First-principles data

compound; space group; system; functional; remark; isotropic hyperfine coupling constant of ⁶⁷Zn [MHz]; ⁶⁷Zn dipolar hyperfine coupling T (A∥ = a_iso + 2T) [MHz]
monoclinic IGZO; P2/m, #10; defect pair of a Zn-on-Ga antisite defect and H at an interstitial site (Zn_Ga–H_i), Ga and Zn ordered in rows, charge +1, spin 1/2, about C1 symmetry, nucleus: Zn with 4 O at 1.93 to 1.99 Å, 2.48 Å from the atom with the most spin; PBEsol on HSE06 geometries; the isotropic part lacks core polarization; -12.8; 4.19
zinc oxide; -; defect pair of a Mg substitutional on Zn and a Zn vacancy (Mg_Zn–V_Zn), charge -1, spin 1/2, about Cs symmetry, nucleus: Zn with 4 O at 1.93 to 2.00 Å, 2.0 Å from the atom with the most spin, mean of 2 alike; DD-PBE0 on HSE06 geometries; the isotropic part lacks core polarization; -18.2; -1.74